With HSE06 on r²SCAN+rVV10 geometries, we obtain for rock-salt SrO with 4 Ba for Sr in 16 formula units (one quasi-random cell, stress-free) (remark: not checked against measurements) a ΔE_mix vs. 0.75 SrO + 0.25 BaO, both rock salt of 43.0 meV per formula unit.

Calculations on an O atom (bonded to 1 Ga and 3 Zn; 3.72 Å from the defect) at interstitial H (charge -1; as a hydroxyl; nearest metals Zn at 2.5 Å, Ga at 2.5 Å, Zn at 2.6 Å, Zn at 2.7 Å and Zn at 3.0 Å) in amorphous Ga-Zn oxide (Ga:Zn = 1:2) with DFT (r2SCAN) (remark: such values missed their lab check; a learned potential made the glass; metals trap two of the electrons, and in HSE06 such forms are almost never as stable as charge +1; includes a lasting rearrangement of the glass) yield a NQCC C_Q for ¹⁷O of 2.03 MHz and an asymmetry ηQ of the quadrupole coupling tensor of 0.60.

With LDA on r²SCAN+rVV10 geometries, we obtain for a free-standing (010) film of 6 cation layers cut from polar orthorhombic (Pca21) ZrO2 (polar axis c, 2×1 cell, bare, doped with 2 Y for Zr and 1 O vacancy per 54 Å² cell, dopants in the outermost cation layer) (remark: the same calculation in r2SCAN+rVV10 missed its lab check; the doped film is only metastable with the dopants in the middle; includes a rearrangement of a face with the dopants in the middle) a segregation energy relative to the middle of the film (negative = favorable) of 0.039 eV per Y.

With DFT (r2SCAN), we obtain for V_O with 2 added H near the a-Al2O3/a-SiO2 interface (1.7 Å into the a-SiO2 from interface 1) (remark: one site in one model; not checked against measurements) a passivation reaction energy referenced to H2 molecules, with the Fermi level at mid-gap of amorphous Al2O3 (negative = exothermic) of -0.57 eV.

Calculations on a freestanding 2.93-nm-thick (001)-oriented thin film of TaAs (tantalum monoarsenide) (I4_1md) (20-atomic-layer slab, asymmetrically terminated, topmost layer Ta) with PBEsol on rescaled r²SCAN geometries (remark: not checked against measurements) yield an energy ΔE above the bulk crystalline phase (T = 0 K) of 0.175 eV per atom and an excess energy normalized by the nominal surface area at 0 K of 2.39 J/m^2.

With rev-vdW-DF2, we obtain for SiH2CH3 on Co/Si-terminated CoSi(100) with 6.8 preadsorbed CH3 per nm² (supercell area of 1.17 nm²) (remark: this method missed its lab check on clean surfaces; the layer rearranges into a higher form than its reference, and a lower one may exist) a formation energy w.r.t. CH4(g) + SiH4(g) + H2(g) of -0.23 eV and a coverage-induced change in adsorption energy from the clean surface (positive if weaker) of 0.79 eV.

Calculations on interstitially incorporated Fe in amorphous Al2O3 (charge q = -1, EF − E_VBM = Eg/2, mean of the per-cell minimum-energy sites) with DFT (r2SCAN) (remark: not checked against measurements; a learned potential made the glass) yield an incorporation energy with respect to bulk Fe of 4.88 eV and an E_sol (ref. free Fe atom) of 0.25 eV.

Calculations on the mean spectrum of 8 random O atoms in amorphous In-Zn-O with In:Zn = 5:1 (undefected host, quenched structure no. 7, broadening width 1 eV, energies corrected to reproduce the experimental peak in ZnO) with LAK with a full core hole on r²SCAN geometries (remark: not checked against measurements; a learned potential made the glass) yield a σ_peak (O K-edge absorption, 1st of 2 peaks) of 0.93 Mb and an O K-edge absorption cross section at the 2nd of 2 peaks of 0.65 Mb.

With harmonic transition-state theory on rev-vdW-DF2, we obtain for the reaction SiI3N(C(CH3)(NCH3))(CH3)* → SiI2N(C(CH3)(NCH3))(CH3)* + I* on Co/Si-terminated CoSi2(110) (remark: this method missed its lab check on barriers; a lower, chelated state may have been missed; the saddle has no imaginary mode on a rigid slab; DFT didn't follow the whole path) a decadic logarithm of the forward rate coefficient in s⁻¹ at 200 °C of 12.2, a decadic logarithm of the forward rate coefficient in s⁻¹ at 300 °C of 12.2 and a decadic logarithm of the forward rate coefficient in s⁻¹ at 400 °C of 12.2.

With harmonic transition-state theory on rev-vdW-DF2, we obtain for the reaction Rh(acac)(cod)* + O* → Rh(cyclo[CH2CH2CHCHCH2CHCHCH])(acac)* + OH* on Rh(211) (acac: acetylacetonate, cod: 1,5-cyclooctadiene) (remark: this method missed its lab check on barriers; an adsorbate's ring lies on the surface, and has nearly left its metal; the barrier may be far too high, as the path may not begin at the reactant's lowest pose) a log10 of the backward rate constant in site⁻¹ s⁻¹ at 300 °C and unit coverages of -8.3.

Calculations on the aqueous-phase hydrolysis of the Sn-O linkage by water in the Sn(OH)F2-OSn(OH)3 cluster representing SnO2 (neat H₂O, hydrolytic route, 3 added explicit H₂O) with PBE0-D3(BJ)/SMD//B3LYP-D4 (remark: this method missed its lab check; the change with temperature is unreliable; the metal has fewer neighbors than in many solids, so may react far more easily than its film; the metal may hold too few waters; ωB97M-V's barriers on metals are below measured ones; forms with a further bridge, which can be much lower, were left out) yield a common logarithm of the transition-state theory (TST) rate per bond per second in pure water at 80 °C of 5.7 and a common logarithm of the transition-state theory (TST) rate per bond per second in pure water at 160 °C of 7.0.

With r²SCAN on HSE06 geometries, we obtain for the Cl(O)-C(Al) associate in alpha-aluminium oxide (charge +1, spin 1/2, about C1 symmetry, nucleus: O with 1 C at 1.41 Å and 3 Al at 1.90 to 2.17 Å, 1.41 Å from the atom with the most spin) a ¹⁷O quadrupole coupling constant of -7.87 MHz and an integrated spin magnetization in the atom's Voronoi volume of 0.056 electrons.